wurtzite GaN (P63mc), B on Ga's site next to Sn on Ga's site, charge +1, C1 symmetry, local vibrational mode: the 2nd highest of 7 by r2SCAN (remark: may lie within the host's longitudinal optical band) -> proportion of the vibrational mode's kinetic energy localised on the boron of the defect 0.35, fraction of the mode's kinetic energy on one N atom 1.63 Å from the defect B atom 0.14, fraction of the mode's kinetic energy on one N atom 1.70 Å from the defect B atom 0.08, fraction of the mode's kinetic energy on one N atom 1.65 Å from the defect B atom 0.05, fraction of the mode's kinetic energy on one N atom 1.67 Å from the defect B atom 0.04, angle between the c axis and the displacement of the defect B atom 35 °
4H-SiC (P63mc), Mg on Si's site next to P on C's site, 4H polytype, charge -1, C3v symmetry, local vibrational mode: the 5th highest of 5, mostly of atoms other than the defect's Mg, in a phonon gap by r2SCAN -> largest single-atom fractional contribution to the mode kinetic energy among the 3 C neighbors 2.04 Å away from the Mg of the defect 0.18, mode KE fraction on one C at 2.04 Å from defect Mg (2nd highest of 3 values) 0.18, kinetic energy fraction of the mode localised on the 3rd largest contributor of the 3 C neighbours at 2.04 Å from the defect Mg 0.18, mode KE fraction on one C (2.57 Å from defect Mg) 0.15